{"compound": "monoclinic Ru2O5", "space_group": "#15", "system": "substitutional N on the O site (site 3 of 3), 1 of 20 replaced", "method": "DFT (PBEsol)", "mean density of states in a window of roughly ±0.4 eV centred on EF [states/eV per atom]": 0.610}